## nitrided SiO2 layer on the basal faces of 4H-SiC, interstitial H (charge 0; spin moment 1 μB; 1.5 Å into the amorphous SiO2 from the interface at the Si face (0001) of 4H-SiC; nearest its centre are H at 0.0 Å, C at 1.1 Å and H at 1.7 Å) in a stack
PBEsol on HSE06 geometries results
remark: atoms' shifts narrowly missed their lab check; one small model of the interface; includes a wider rearrangement of the stack; atoms move off their sites
initial-state shift in the 2p binding energy of one silicon atom caused by the defect centered 3.0 Å away: 0.25 eV
initial-state shift in the 1s binding energy of one oxygen atom caused by the defect centered 3.3 Å away: -0.11 eV
initial-state shift in the 1s binding energy of one oxygen atom caused by the defect centered 3.6 Å away: 0.00 eV
defect-induced O 1s core-level binding energy shift (initial-state approximation, single atom at 3.7 Å from the defect centre, 3rd highest in value of 3 groups there): -0.07 eV
defect-induced O 1s core-level binding energy shift (initial-state approximation, single atom at 3.7 Å from the defect centre, 2nd highest in value of 3 groups there): 0.02 eV
defect-induced O 1s XPS binding energy shift in the initial-state approximation for the one atom of the highest-valued of 3 types located 3.7 Å from the center of the defect: 0.08 eV

## HfO2/SiO2 gate stack on Si0.75Ge0.25(001) biaxially strained to Si, Si vacancy with added 3 H (charge +1; 2.9 Å into the Si0.75Ge0.25 from the Si0.75Ge0.25/SiO2 interface at the channel's upper face; nearest its centre are H at 1.0 Å, H at 1.2 Å and H at 1.2 Å) in a stack
PBEsol on HSE06 geometries results
remark: atoms' shifts narrowly missed their lab check; one small model of the interface; the alloy is an ordered stand-in
defect-induced Si 2p BE shift without final-state effects (one atom 2.5 Å from the defect center, lower signed value of the 2 site types there): -0.18 eV
defect-induced ΔEB(Si 2p) (initial state, one atom 2.5 Å from the defect center, higher of 2 distinct values there): -0.05 eV
initial-state shift in the 2p binding energy of one silicon atom caused by the defect centered 2.6 Å away: -0.09 eV
initial-state shift in the 2p binding energy of one silicon atom caused by the defect centered 2.9 Å away: 0.53 eV
initial-state contribution to the defect-induced Si 2p binding-energy shift ΔEB, averaged over 2 atoms at a distance of 3.8 Å from the defect center: 0.17 eV
initial-state shift in the 2p binding energy of one germanium atom caused by the defect centered 3.8 Å away: 0.11 eV